First-principles data

1. Cu$_2$O [Pn$\bar{3}$m, no. 224], uniaxial [111] strain of -3%: DFT (PBEsol) lattice constant a 4.230 Å, density 6.285 g/cm³, mean distance to the nearest neighbour 1.831 Å, shortest distance from O to its first shell of neighbours 1.829 Å, longest distance from O to its first shell of neighbours 1.834 Å, mean transverse strain 1.405 %; vs experiment: unstrained Cu2O (cubic, Pn-3m): a = 4.26 Å; unstrained Cu2O (cuprite, Pn-3m): density = 6.15 g/cm³ (from specific gravity)
2. BiGaO3 [R3c], -2.25% biaxial strain in the (0001) plane: DFT (PBEsol) hole mass (harmonic mean over directions) 1.574 m_e, energy relative to the unstrained cell 14.27 meV/atom, mean in-plane stress, positive in tension -8.336 GPa